Simulation summary

With PBE, we obtain for HfMgZn4 (Pmma, no. 51) (+0.75% biaxial strain in the (001) plane) a distance from Hf to its farthest first-shell neighbor of 3.205 Å and an out-of-plane strain ε_⊥ for the (001) orientation of -0.507 %.
Calculations on W2ZrS6 (P3m1, no. 156) (-1.5% biaxial strain in the (0001) plane, other dimensions held) with GFN1-xTB (tight binding) yield a theoretical band-gap energy of 0.0 eV.
Calculations on Ag2InGaS4 (I-4) (-0.8% uniaxial strain along [001]) with PBE+D3(BJ) yield a volume per atom of 23 A^3/atom.
With MACE-MPA-0 (machine-learned potential), we obtain for V2CrO6 (I-42m, no. 121) a second-order elastic constant C44 of 13.56 GPa and a Poisson's ratio (Voigt–Reuss–Hill average) of 0.404.
Calculations on ordered Ge0.75Si0.25O2 (C2, no. 5) (+3% uniaxial strain along [100]) with PBE yield a m_e* of 0.53 m_e.
With LDA, we obtain for SbMnO3 (P63/mmc) a density of states within about 0.2 eV of the Fermi energy of 0.186 states/eV per atom, a spin polarisation near the Fermi level of 37.15 % and a maximum local spin moment of 3.039 μ_B.
With PBEsol, we obtain for a 2D sheet of ZrSnSe2Te2 an a-axis length of 3.818 Å, a unit-cell parameter b of 6.955 Å, an average nearest-neighbour interatomic distance of 2.739 Å, a thickness d from the bottommost to the topmost atom of 3.426 Å, a shortest bond length from Sn to its first coordination sphere of 2.755 Å and a distance from Sn to its farthest first-shell neighbor of 2.956 Å.
Calculations on ordered Ba0.25Sr0.75NiF4 (Cm, no. 8) with PBE+U yield a maximum local spin moment of 1.840 μ_B.
Calculations on Ni3Zn3GaSb (Amm2, no. 38) with SevenNet-l3i5 (machine-learned potential) yield a volume per atom of 14 A^3/atom.
With rigid-ion Morse (force field), we obtain for ordered Mg0.25Zn0.75O (P3m1, no. 156) (-3% biaxial strain in the (0001) plane) a volume per atom of 11 A^3/atom.
With LDA, we obtain for MnFePdNi5 (P4/mmm, no. 123) a net spin moment of 1.1 μB per atom.
Calculations on Nb8C3N5 (Amm2, no. 38) (+1.5% uniaxial strain along [010]) with PBEsol yield a distance from Nb to its farthest first-shell neighbor of 2.267 Å and an average transverse strain of -0.245 %.
Calculations on ordered Li2ZnSi0.5Ge0.5O4 (Pm, no. 6) with MACE-MPA-0 (machine-learned potential) yield an isotropic shear modulus μ (Hill approximation) of 45.29 GPa and a polycrystalline Young's modulus (Hill) of 115.8 GPa.
Calculations on SnGe2S3 (P3m1, no. 156) with PBEsol yield an isotropic shear modulus μ (Hill approximation) of 31.38 GPa, a polycrystalline Young's modulus (Hill) of 78.33 GPa, a second-order elastic constant C11 of 115.5 GPa, a second-order elastic constant C12 of 25.47 GPa, a second-order elastic constant C13 of 36.10 GPa and a second-order elastic constant C33 of 58.78 GPa.
With HSE06@PBE, we obtain for Cs2SnCdI6 (P4/m, no. 83) (on the lattice of Cs2SnGeI6) a theoretical band-gap energy of 1.0 eV.
With WC, we obtain for ordered Ge0.2Si0.8C (R3m, no. 160) a theoretical band-gap energy of 1.1 eV.